Relaxed structures from a DFT study of the reaction O-H* + (O)2Si(OEt)2* → (O)3Si(OEt)* + EtOH (later ligand exchange; following O-H* + Si(OEt)4 → O-Si(OEt)3* + EtOH and then O-H* + O-Si(OEt)3* → (O)2Si(OEt)2* + EtOH; the grafted Si is bonded to two O of the surface) on hydroxylated α-Al2O3(0001), with 15.3 bridging OH per nm²

They can include metastable forms, forms that only their symmetry keeps from distorting, and reference structures, such as a clean host or a free molecule. Many lattices were held, and may come from another functional. Learned potentials proposed many of the starting structures, and made any amorphous part.

A slab (49 Al, 2 C, 23 H, 85 O and 1 Si atoms), relaxed in r2SCAN+rVV10 with the first 35 atoms held:
160
Lattice="12.5758 0 0 -6.2879 10.891 0 0 0 25" pbc="T T F"
Al 0.001 0 6
Al 8.085 1.556 6
Al 3.594 3.112 6
Al -0.897 4.668 6
Al 7.187 6.224 6
Al 2.696 7.78 6
Al -1.796 9.335 6
O 11.002 0.59 6.137
O 1.299 1.069 6.137
O 3.871 1.453 6.137
O 6.511 2.146 6.137
O 9.383 2.625 6.137
O -0.621 3.009 6.137
O 2.019 3.702 6.137
O 4.892 4.181 6.137
O 7.464 4.565 6.137
O -2.472 5.258 6.137
O 0.401 5.737 6.137
O 2.972 6.121 6.137
O 5.612 6.814 6.137
O -4.091 7.293 6.137
O -1.519 7.677 6.137
O 1.121 8.369 6.137
O 3.994 8.848 6.137
O 6.565 9.233 6.137
O -3.37 9.925 6.137
O -0.498 10.404 6.137
O 2.074 10.788 6.137
Al 5.39 1.038 7.002
Al 0.899 2.594 7.002
Al 8.984 4.149 7.002
Al 4.492 5.705 7.002
Al 0.001 7.261 7.002
Al -4.49 8.817 7.002
Al 3.594 10.373 7.002
Al 2.695 0.518 7.279
Al 10.776 2.073 7.279
Al 6.292 3.629 7.279
Al 1.798 5.187 7.271
Al -2.696 6.743 7.278
Al 5.393 8.298 7.278
Al 0.899 9.858 7.278
O 4.277 0.071 8.281
O 6.788 0.559 8.278
O 9.598 0.931 8.278
O -0.218 1.62 8.281
O 2.295 2.112 8.274
O 5.11 2.489 8.279
O 7.869 3.177 8.28
O 10.38 3.665 8.276
O 0.611 4.045 8.281
O 3.376 4.729 8.28
O 5.891 5.224 8.278
O 8.703 5.597 8.278
O -1.117 6.294 8.273
O 1.402 6.785 8.28
O 4.211 7.156 8.269
O 6.975 7.845 8.275
O -3.091 8.341 8.274
O -0.283 8.715 8.279
O 2.477 9.405 8.279
O 4.989 9.893 8.277
O -4.774 10.267 8.274
Al 3.604 3.097 9.15
Al 2.707 7.796 9.15
Al 8.086 1.556 9.157
Al -0.92 4.665 9.152
Al 7.198 6.225 9.16
Al -1.802 9.342 9.153
Al 6.289 10.879 9.152
Al 5.394 1.038 9.619
Al 0.877 2.567 9.593
Al 8.974 4.147 9.622
Al 4.526 5.702 9.59
Al -0.017 7.292 9.589
Al -4.491 8.813 9.608
Al 3.592 10.377 9.618
O 2.196 3.573 10.438
O 0.192 5.642 10.421
O 2.997 6.348 10.422
O 5.803 6.716 10.443
O 8.361 0.118 10.466
O 11.189 0.482 10.469
O 1.113 0.957 10.458
O 3.869 1.681 10.469
O 6.69 2.037 10.472
O 9.203 2.517 10.465
O -0.603 3.241 10.482
O 4.67 4.083 10.48
O 7.454 4.786 10.463
O -2.279 5.136 10.469
O 8.301 7.182 10.459
O -1.525 7.904 10.456
O 1.31 8.235 10.478
O 3.801 8.738 10.466
O 6.564 9.459 10.452
O -3.183 9.814 10.459
O -0.678 10.292 10.467
Al 1.793 5.2 11.067
Al 2.697 0.509 11.384
Al 10.785 2.08 11.405
Al 6.275 3.638 11.427
Al -2.701 6.734 11.385
Al 5.399 8.301 11.375
Al 0.912 9.843 11.395
Al 12.554 0.019 11.721
Al 8.062 1.583 11.725
Al 3.559 3.135 11.748
Al 7.159 6.226 11.738
Al -1.814 9.353 11.72
Al -0.888 4.689 11.759
Al 2.676 7.755 11.758
O 4.251 7.306 12.546
O 6.943 0.429 12.6
O 9.605 1.109 12.573
O -0.415 1.536 12.63
O 2.421 1.979 12.591
O 5.088 2.68 12.606
O 7.647 3.093 12.615
O -2.008 3.558 12.632
O 6.032 5.11 12.602
O 8.71 5.756 12.55
O -1.316 6.239 12.596
O 1.614 6.573 12.633
H -0.593 6.891 12.604
O 6.769 7.77 12.607
O -2.952 8.226 12.593
H 7.531 8.375 12.629
O -0.272 8.857 12.568
O 2.271 9.285 12.641
O 5.137 9.775 12.598
O -4.768 10.423 12.554
O -2.219 10.872 12.624
H 4.815 0.607 12.667
H 0.351 2.134 12.681
H 8.364 3.744 12.688
O 0.626 4.318 12.7
O 3.101 4.594 12.714
H 5.133 5.474 12.651
H 3.034 9.89 12.671
H 2.802 1.713 13.434
H -2.602 7.943 13.442
H 5.527 9.483 13.427
H 7.31 0.179 13.452
H 9.758 1.386 13.477
H 5.289 3.088 13.454
H -1.59 3.281 13.453
Si 1.783 5.174 13.453
H 8.837 5.937 13.482
H 4.397 7.528 13.467
H -0.109 9.123 13.474
H -4.594 10.661 13.466
H -0.61 6.501 14.975
O 1.806 5.272 15.063
H 1.743 7.342 15.211
C 1.398 6.457 15.763
C -0.103 6.499 15.945
H -0.447 5.629 16.509
H -0.39 7.402 16.494
H 1.912 6.435 16.728
